Calculated properties

2×1 reconstruction of the Si<sub>0.5</sub>Ge<sub>0.5</sub> (100) surface terminated with one hydrogen per dimerized atom, reaction Si-H* + MoCl5 → Si-Cl* + MoHCl4, 1.22 nm² periodic slab model by rev-vdW-DF2//r2SCAN+rVV10 (remark: r2SCAN+rVV10 missed its lab check on barriers; one random arrangement of the alloy; the saddle may be that of another motion) -> ΔE‡ (from the adsorbed state) 0.59 eV, TS energy relative to separated reactants -0.21 eV
NiSi(010) without adsorbates, in the Pnma convention that takes b as the shortest axis, reaction Ru(EtCp)2 → Ru(EtCp)* + EtCp* (Ru(EtCp)2 = bis(ethylcyclopentadienyl)ruthenium) at a full inhibitor layer of (dimethylamino)trimethylsilane (bound by SiMe3(NMe2) → SiC5H14N* + ½ H2; 0.9 per nm²), 1.13 nm² periodic slab model by rev-vdW-DF2//r2SCAN+rVV10 (remark: not checked against measurements; the slab has a lower form) -> E(adsorbed products) − E(separated reactants) -1.17 eV
non-crystalline SiO<sub>2</sub> with 4.1 surface OH groups per square nanometer, tris(tert-butoxy)(hydroxy)silane adsorbed on a full inhibitor layer of (dimethylamino)trimethylsilane (bound by SiMe3(NMe2) + H* → SiC3H9* + C2H7N; 2.8 per nm²), 1.45 nm² periodic slab model by ωB97M-V//r2SCAN+rVV10 (remark: not checked against measurements; one patch of a glass that a learned potential made; the slab has a lower form) -> energy of molecular adsorption, with negative values meaning bound -0.83 eV
bare (111) face of copper, reaction [C4H9S]* + SiH(NMe2)3 → NMe2* + [C4H9S]SiH(NMe2)2 (SiH(NMe2)3 = tris(dimethylamino)silane) at a full inhibitor layer of butanethiol (bound by BuSH → C4H9S* + ½ H2; 6.1 per nm²), less one molecule per cell,, 1.48 nm² supercell, gas pressure 10 Pa by transition-state theory on rev-vdW-DF2//r2SCAN+rVV10 (remark: not checked against measurements; from a constrained structure, not a true saddle; the final products' energy is unknown; with estimated vibrations) -> log10 of the net rate per site in s⁻¹ at 150 °C, ignoring competing reactions -40.5, log10 of the net rate per site in s⁻¹ at 250 °C, ignoring competing reactions -33.2, log10 of the net rate per site in s⁻¹ at 350 °C, ignoring competing reactions -28.2
amorphous WO3 with 4.1 OH per nm² (a model of tungsten's native oxide), H2 adsorbed on a full inhibitor layer of ethanol (bound by EtOH + OH* → C2H5O* + H2O; 3.4 per nm²), 1.46 nm² cell, gas at 10 Pa by transition-state theory on ωB97M-V//r2SCAN+rVV10 (remark: r2SCAN+rVV10 missed its lab check on layers' densities and losses; one patch of a glass that a learned potential made) -> log10 θ<sub>mol</sub>,eq (fractional, non-reactive) at 250 °C -7.2
OH-terminated a-MoO<sub>3</sub> (4.1 OH/nm²) as a model for molybdenum native oxide, reaction [C4H9O3P]H* + MoCl5 → [C4H9O3P]MoCl4* + HCl at a full inhibitor layer of butylphosphonic acid (bound by BuPO3H2 + OH* → PC4H10O3* + H2O; 3.4 per nm²), less one molecule per cell,, 1.46 nm² periodic slab model by rev-vdW-DF2//r2SCAN+rVV10 (remark: not checked against measurements; a chelated product may be lower; one patch of a glass that a learned potential made; the reference layer relaxed to a lower form) -> net reaction energy with reactants and products at infinite separation 0.36 eV
non-crystalline Al<sub>2</sub>O<sub>3</sub> with 7.2 surface OH groups per square nanometer, MoO2Cl2 adsorbed on a full inhibitor layer of trimethoxy(phenyl)silane (bound by SiPh(OMe)3 + H* → SiC8H11O2* + CH4O; 1.8 per nm²), less one molecule per cell,, 1.11 nm² periodic slab model by transition-state theory on ωB97M-V//r2SCAN+rVV10 (remark: not checked against measurements; one patch of a glass that a learned potential made; the slab has a lower form; with estimated vibrations) -> activation energy for molecular desorption from the Arrhenius equation at 400 °C 1.47 eV, log10 of the first-order rate constant for molecular desorption in s⁻¹ at 250 °C 3.6, log10 of the first-order rate constant for molecular desorption in s⁻¹ at 400 °C 6.8, log10 of the first-order rate constant for molecular desorption in s⁻¹ at 550 °C 8.8
clean TiN(100) surface, reaction 2 C8H17S* → C16H34S* + S* at a full inhibitor layer of 1-octanethiol (bound by OctSH → C8H17S* + ½ H2; 5.6 per nm²), 1.78 nm² periodic slab model by rev-vdW-DF2//r2SCAN+rVV10 (remark: r2SCAN+rVV10 missed its lab check on layers' densities and losses; a higher saddle may lie on the way) -> activation energy E<sub>a</sub> 1.84 eV
bare (111) face of rhodium, tricarbonyl(trimethylenemethane)ruthenium adsorbed on a full inhibitor layer of aniline (bound by aniline → C6H6N* + ½ H2; 3.0 per nm²), less one molecule per cell,, 0.99 nm² supercell, gas pressure 10 Pa by transition-state theory on r2SCAN+rVV10 (remark: not checked against measurements; r2SCAN+rVV10's magnetism here may be an artefact; with estimated vibrations) -> log10 θ<sub>mol</sub>,eq (fractional, non-reactive) at 250 °C -6.4
bare (0001) face of ruthenium, reaction MoO2(acac)2 → C10H13MoO6* + H* (by C-H scission; MoO2(acac)2 = bis(acetylacetonato)dioxomolybdenum), 1.57 nm² periodic slab model by RPBE//r2SCAN+rVV10 (remark: not checked against measurements; a structure isn't fully relaxed) -> ΔE, separated reactants → adsorbed products, annealed surface -0.61 eV
non-crystalline HfO<sub>2</sub> with 6.7 surface OH groups per square nanometer, reaction Hf(NEtMe)4 → Hf(NEtMe)3* + NEtMe* (Hf(NEtMe)4 = tetrakis(ethylmethylamido)hafnium), 1.19 nm² periodic slab model by ωB97M-V//r2SCAN+rVV10 (remark: r2SCAN+rVV10 missed its lab check on barriers; crowded by its periodic images; includes a rearrangement of the surface; one patch of a glass that a learned potential made) -> ΔE‡ (from the adsorbed state) 1.25 eV
Si(100)-(2×1), with one H on each dimer atom versus amorphous SiO2 with 4.1 OH per nm², initial uptake of bis(tert-butylimido)bis(dimethylamido)molybdenum with no inhibitor, precursor at 10 Pa by transition-state theory on ωB97M-V//r2SCAN+rVV10 (no better than guessing on published processes) (remark: r2SCAN+rVV10 missed its lab check on sticking probabilities; first steps on ideal surfaces, not a film's selectivity; one patch of a glass that a learned potential made; the limits are for a further step that takes 1 s or no time; the slab has a lower form; this approach missed its lab check on selectivity; uptake on H-terminated Si may be too high; uptake on SiO2 may be too high) -> lower-limit uptake-rate ratio of hydrogen-passivated silicon to SiO<sub>2</sub> at 150 °C (log10 scale) -7.2, lower-limit uptake-rate ratio of hydrogen-passivated silicon to SiO<sub>2</sub> at 250 °C (log10 scale) -7.0, lower-limit uptake-rate ratio of hydrogen-passivated silicon to SiO<sub>2</sub> at 350 °C (log10 scale) -6.9, upper bound on log₁₀[r<sub>uptake</sub>(H-terminated Si)/r<sub>uptake</sub>(SiO<sub>2</sub>)] at T = 150 °C -2.6, upper bound on log₁₀[r<sub>uptake</sub>(H-terminated Si)/r<sub>uptake</sub>(SiO<sub>2</sub>)] at T = 250 °C -3.3, upper bound on log₁₀[r<sub>uptake</sub>(H-terminated Si)/r<sub>uptake</sub>(SiO<sub>2</sub>)] at T = 350 °C -3.8